First-principles data

crystal; symmetry; case; method; remark; magnetic moment per atom [Bohr magnetons per atom]; expt.
C2GaGeMn2Zr2; P3m1, trigonal; 2:2 superlattice; r2SCAN meta-GGA; -; 0.74; -
CoNi3S4; P-43m, cubic; -; HSE06 hybrid DFT; doubtful; 0.14; -
Mn2Cu5Ni5; Pmc21; 2 + 2 superlattice; r2SCAN meta-GGA; -; 0.84; -
Co8Cu2NbTa; P-4m2, tetragonal; 2:2 superlattice; r2SCAN meta-GGA; -; 0.91; -
AlFe4GaNi2; P-4m2, tetragonal; 2:2 superlattice; TPSS; -; 1.21; -
O3Sr2V; P-3m1, trigonal; -; DFT (PBEsol); not the ground state; 0.49; -
vanadium diselenide; P-3m1, trigonal; -; DFT-LDA; -; 0.00; -
CuNiP4U2; P-4m2, tetragonal; 1:1 superlattice; HSE06 hybrid DFT; -; 0.48; -
Au2MnRhS4; P2, monoclinic; 1:1 superlattice; r2SCAN meta-GGA; -; 0.47; -
CrFeIr2; P2/m, monoclinic; 2:2 superlattice; DFT-LDA; -; 0.09; -
Fe4TaZn; F-43m, cubic; -; HSE06 hybrid DFT; -; 1.38; -
Ga2Gd; P6/mmm, hexagonal; -; DFT (PBEsol); -; 2.38; -
Mn2SSe2; -; isolated sheet, bilayer, 180° twist, Se on top of S; HSE06 hybrid DFT; -; 1.60; -
CdN4NiSn2; P2221, orthorhombic; 2:2 superlattice; HSE06 hybrid DFT; -; 0.25; -
Co3Cu2Ni3; Pmm2, orthorhombic; 1:1 superlattice; r2SCAN-L; -; 0.84; -
Fe3Nb2Pt3; Pmmm, orthorhombic; -; r2SCAN meta-GGA; -; 0.49; -
CuMnNaSe2; P3m1, trigonal; -; vdW-DF-C09; -; 1.00; -
Ti3Pb; Pm-3n; -; DFT (PBEsol); -; 0.13; -
AuCdCoTa; I-4m2, tetragonal; -; DFT (PBEsol); -; 0.27; -
MoWIr2Co4; Cm; 2 + 2 superlattice; r2SCAN meta-GGA; -; 0.46; -
CoNiSi2; Pmm2; 3 + 3 superlattice; HSE06 hybrid DFT; -; 0.14; -
Co2PdNi3; P3m1; -; OFR2; -; 0.97; -
Heusler Co2MnSi; -; -; DFT-LDA; -; 1.25; saturation moment per atom 1.25 μB (L2_1 Heusler)
AlFe6Ga; Pmmn, orthorhombic; 2:2 superlattice; DFT (PBEsol); -; 1.45; -
GdAl2; P6/mmm; -; r2SCAN+SOC; -; 2.43; GdAl2 (C15, Fd-3m): saturation moment per atom 2.32 μB
CGaMnZr; P-6m2, hexagonal; -; DFT (PBEsol); -; 0.31; -
Al2Co2GeSi; P4mm, tetragonal; 1:1 superlattice; PBEsol+SOC; doubtful; 0.09; -
CoNiPd4; P4/nmm, tetragonal; -; HSE06 hybrid DFT; -; 0.77; -
CrMn2O8W; C2/m, monoclinic; 2:2 superlattice; r2SCAN+rVV10; -; 0.83; -
Co4Rh; I4/m, tetragonal; -; r2SCAN meta-GGA; -; 1.67; -
MnRhZn2; P4/mmm, tetragonal; -; AM05; -; 0.98; -
Gd2O2Sb; I4/mmm, tetragonal; -; PBEsol+SOC; -; 2.77; -